First-principles data

the gas-phase ligand-exchange reaction SiCl4 + AlH(CH3)2 → SiHCl3 + Al(CH3)2Cl was studied in transition-state theory with Eckart tunneling on ωB97M-V//ωB97X-D3(BJ) (remark: not checked against measurements; overstated, as the saddle lies below the reactants), where its log10 of the rate constant in cm³ molecule⁻¹ s⁻¹ (100 °C, high-pressure limit) equals -15.1, its log10 of the rate constant in cm³ molecule⁻¹ s⁻¹ (200 °C, high-pressure limit) equals -15.1, its log10 of the rate constant in cm³ molecule⁻¹ s⁻¹ (300 °C, high-pressure limit) equals -15.0 and its log10 of the rate constant in cm³ molecule⁻¹ s⁻¹ (400 °C, high-pressure limit) equals -14.9.

the gas-phase ligand-exchange reaction NbCl5 + Al(C2H5)3 → Nb(C2H5)Cl4 + Al(C2H5)2Cl was studied in transition-state theory with Eckart tunneling on ωB97M-V//ωB97X-D3(BJ) (remark: not checked against measurements; in ωB97M-V at 300 °C it's limited by collisions, so only an upper bound; overstated, as the saddle lies below the reactants), where its log10 of the rate constant in cm³ molecule⁻¹ s⁻¹ (100 °C, high-pressure limit) equals -9.6, its log10 of the rate constant in cm³ molecule⁻¹ s⁻¹ (200 °C, high-pressure limit) equals -9.6, its log10 of the rate constant in cm³ molecule⁻¹ s⁻¹ (300 °C, high-pressure limit) equals -9.6 and its log10 of the rate constant in cm³ molecule⁻¹ s⁻¹ (400 °C, high-pressure limit) equals -10.0.

the gas-phase ligand exchange WCl5 + SiH2I2 → WCl4I + SiH2ClI was studied in transition-state theory with Eckart tunneling on PBE0-D3(BJ)//ωB97X-D3(BJ) (remark: not checked against measurements; strong spin-orbit coupling is left out), where its log10 of the rate constant in cm³ molecule⁻¹ s⁻¹ (100 °C, high-pressure limit) equals -21.7, its log10 of the rate constant in cm³ molecule⁻¹ s⁻¹ (200 °C, high-pressure limit) equals -20.4, its log10 of the rate constant in cm³ molecule⁻¹ s⁻¹ (300 °C, high-pressure limit) equals -19.5 and its log10 of the rate constant in cm³ molecule⁻¹ s⁻¹ (400 °C, high-pressure limit) equals -18.8.

Within transition-state theory with Eckart tunneling on ωB97M-V//ωB97X-D3(BJ), the gas-phase reaction MoOF4 + SiH3NHSiH3 → Mo(N(SiH3)2)(OH)F4 (second reactant: a molecular model of an imide bridge; surface modeled: silicon nitride) (remark: not checked against measurements) is found to have a log10 of the rate constant in cm³ molecule⁻¹ s⁻¹ (100 °C, high-pressure limit) of -36.6, a log10 of the rate constant in cm³ molecule⁻¹ s⁻¹ (200 °C, high-pressure limit) of -32.2, a log10 of the rate constant in cm³ molecule⁻¹ s⁻¹ (300 °C, high-pressure limit) of -29.2 and a log10 of the rate constant in cm³ molecule⁻¹ s⁻¹ (400 °C, high-pressure limit) of -27.1.

MoO2I2 + SiH4 → Mo(SiH3O)(OH)I2 (addition, gas phase) was studied in transition-state theory with Eckart tunneling on PBE0-D3(BJ)//ωB97X-D3(BJ) (remark: not checked against measurements; needs a change of spin, so may be far slower; may be far slower at low pressure; a path in another spin may be far faster), where its log10 of the rate constant in cm³ molecule⁻¹ s⁻¹ (100 °C, singlet path, high-pressure limit) equals -35.3, its log10 of the rate constant in cm³ molecule⁻¹ s⁻¹ (200 °C, singlet path, high-pressure limit) equals -30.9, its log10 of the rate constant in cm³ molecule⁻¹ s⁻¹ (300 °C, singlet path, high-pressure limit) equals -27.9 and its log10 of the rate constant in cm³ molecule⁻¹ s⁻¹ (400 °C, singlet path, high-pressure limit) equals -25.7.

Within transition-state theory with Eckart tunneling on ωB97M-V//ωB97X-D3(BJ), the gas-phase reaction CoCp2 + SiH(NH2)3 → CoHCp + Si(NH2)3(cyclo[CHCHCHCHCH]) (second reactant: a molecular model of a hydride on nitride; surface modeled: silicon nitride) (remark: not checked against measurements; another of the model's groups binds in the highest saddle, which may lie too low; needs a change of spin, so may be far slower) is found to have a log10 of the rate constant in cm³ molecule⁻¹ s⁻¹ (100 °C, quartet path, high-pressure limit) of -29.0, a log10 of the rate constant in cm³ molecule⁻¹ s⁻¹ (200 °C, quartet path, high-pressure limit) of -26.2, a log10 of the rate constant in cm³ molecule⁻¹ s⁻¹ (300 °C, quartet path, high-pressure limit) of -24.3 and a log10 of the rate constant in cm³ molecule⁻¹ s⁻¹ (400 °C, quartet path, high-pressure limit) of -23.0.

Within transition-state theory with Eckart tunneling on ωB97M-V//ωB97X-D3(BJ), the gas-phase addition MoO2(acac)2 + SiH4 → MoH(O)(SiH3O)(acac)2 (acac: acetylacetonate) (remark: not checked against measurements; may be far slower at low pressure) is found to have a log10 of the rate constant in cm³ molecule⁻¹ s⁻¹ (100 °C, high-pressure limit) of -31.9, a log10 of the rate constant in cm³ molecule⁻¹ s⁻¹ (200 °C, high-pressure limit) of -28.1, a log10 of the rate constant in cm³ molecule⁻¹ s⁻¹ (300 °C, high-pressure limit) of -25.6 and a log10 of the rate constant in cm³ molecule⁻¹ s⁻¹ (400 °C, high-pressure limit) of -23.8.

Within transition-state theory with Eckart tunneling on CCSD(T)//ωB97X-D3(BJ), the gas-phase reaction HfCl4 + cyclo[NHSiH2NHSiH2] → Hf(cyclo[NSiH2NHSiH2])Cl3 + HCl (second reactant: a molecular model of a silazane ring of two Si; surface modeled: silicon nitride) (remark: not checked against measurements; a structure keeps a stray imaginary mode; its basis overbinds saddles with such heavy atoms, so the barrier is probably too low) is found to have a log10 of the rate constant in cm³ molecule⁻¹ s⁻¹ (100 °C, high-pressure limit) of -20.3, a log10 of the rate constant in cm³ molecule⁻¹ s⁻¹ (200 °C, high-pressure limit) of -19.1, a log10 of the rate constant in cm³ molecule⁻¹ s⁻¹ (300 °C, high-pressure limit) of -18.3 and a log10 of the rate constant in cm³ molecule⁻¹ s⁻¹ (400 °C, high-pressure limit) of -17.7.

Within transition-state theory with Eckart tunneling on PBE0-D3(BJ)//ωB97X-D3(BJ), the protolytic elimination of HCl from RhCl(PF3)2 + N2H4 to form Rh(NH2NH)(PF3)2 in the gas phase (remark: the same calculation in ωB97M-V missed its lab check on rates; overstated, as the saddle lies below the reactants; the pair may be trapped as a complex) is found to have a log10 of the rate constant in cm³ molecule⁻¹ s⁻¹ (100 °C, high-pressure limit) of -9.8, a log10 of the rate constant in cm³ molecule⁻¹ s⁻¹ (200 °C, high-pressure limit) of -10.1, a log10 of the rate constant in cm³ molecule⁻¹ s⁻¹ (300 °C, high-pressure limit) of -10.8 and a log10 of the rate constant in cm³ molecule⁻¹ s⁻¹ (400 °C, high-pressure limit) of -11.5.

Within transition-state theory with Eckart tunneling on r²SCAN-D4//ωB97X-D3(BJ), the gas-phase reaction Mo(cyclo[CH2CHCHCHCHCHCH])(CO)2 + B(OH)(OSiH3)2 → MoH(cyclo[CH2CHCHCHCHCHCH])(OB(OSiH3)2)(CO)2 (second reactant: a molecular model of boron's hydroxyl; surface modeled: silica) (remark: not checked against measurements) is found to have a log10 of the rate constant in cm³ molecule⁻¹ s⁻¹ (100 °C, high-pressure limit) of -14.3, a log10 of the rate constant in cm³ molecule⁻¹ s⁻¹ (200 °C, high-pressure limit) of -14.7, a log10 of the rate constant in cm³ molecule⁻¹ s⁻¹ (300 °C, high-pressure limit) of -15.0 and a log10 of the rate constant in cm³ molecule⁻¹ s⁻¹ (400 °C, high-pressure limit) of -15.1.

the gas-phase abstraction Ru(EtCp)2 + H → Ru(cyclo[C(CH2CH2)CHCHCHCH])(EtCp) + H2 was studied in transition-state theory with Eckart tunneling on r²SCAN-D4//ωB97X-D3(BJ) (remark: not checked against measurements), where its log10 of the rate constant in cm³ molecule⁻¹ s⁻¹ (100 °C, high-pressure limit) equals -12.0, its log10 of the rate constant in cm³ molecule⁻¹ s⁻¹ (200 °C, high-pressure limit) equals -11.7, its log10 of the rate constant in cm³ molecule⁻¹ s⁻¹ (300 °C, high-pressure limit) equals -11.5 and its log10 of the rate constant in cm³ molecule⁻¹ s⁻¹ (400 °C, high-pressure limit) equals -11.3.

the protolytic elimination of HN(CH3)2 from SiH3N(CH3)2 + CH3OH to form SiH3OCH3 in the gas phase was studied in transition-state theory with Eckart tunneling on r²SCAN-D4//ωB97X-D3(BJ) (remark: the same calculation in ωB97M-V missed its lab check on rates), where its log10 of the rate constant in cm³ molecule⁻¹ s⁻¹ (100 °C, high-pressure limit) equals -20.4, its log10 of the rate constant in cm³ molecule⁻¹ s⁻¹ (200 °C, high-pressure limit) equals -19.3, its log10 of the rate constant in cm³ molecule⁻¹ s⁻¹ (300 °C, high-pressure limit) equals -18.5 and its log10 of the rate constant in cm³ molecule⁻¹ s⁻¹ (400 °C, high-pressure limit) equals -17.9.